Simulation summary

According to HSE, the (Be_Si–Ti_Si) defect complex in 4H-SiC (4H polytype, charge 0, spin 1, on the hexagonal site of Si and the quasi-cubic site of Si, about Cs symmetry, nucleus: Si with 4 C at 1.86 to 1.90 Å, 1.86 Å from the atom with the most spin, mean of 2 alike) (remark: the isotropic part lacks core polarization) has a weakest principal silicon-29 hyperfine coupling of 12.3 MHz, a ²⁹Si A-tensor principal component of second-largest magnitude of 12.7 MHz and a silicon-29 hyperfine interaction along the principal axis of strongest coupling of 13.1 MHz. According to HSE, Ga on Si's site next to interstitial Li in alpha-quartz SiO2 (space group P3221) (charge +1, spin 1/2, about C1 symmetry, nucleus: Si with 4 O at 1.60 to 1.64 Å, 3.8 Å from the atom with the most spin) (remark: HSE06, which gave the structure, may spread the hole too far; the isotropic part lacks core polarization) has a weakest principal silicon-29 hyperfine coupling of 2.92 MHz, a ²⁹Si A-tensor principal component of second-largest magnitude of 4.18 MHz and a silicon-29 hyperfine interaction along the principal axis of strongest coupling of 4.27 MHz.